Simulation summary

HSE06 run on oxygen vacancy near the a-SiO2/β-Ga2O3(-201) interface, site 3.0 Å inside β-Ga2O3, measured from interface 2, coordinated by 4 Ga (remark: one site in one model; one charge is only metastable; this method missed its lab check) finished: transition level above valence band of β-Ga2O3 (0/-1) = 4.39 eV, transition level below conduction band of β-Ga2O3 (0/-1) = -0.20 eV, transition level above valence band of amorphous SiO2 (0/-1) = 4.77 eV, transition level below conduction band of amorphous SiO2 (0/-1) = 2.70 eV
TASK run on Ti on Ga's site with added H near the interface of amorphous Al2O3 on β-Ga2O3(-201), depth 2.3 Å in β-Ga2O3 (from interface 1) (remark: one site in one model; its depth differs with its charge; not checked against measurements) finished: transition level above valence band of β-Ga2O3 (+2/+1) = 3.15 eV, transition level above valence band of β-Ga2O3 (+1/-1) = 3.81 eV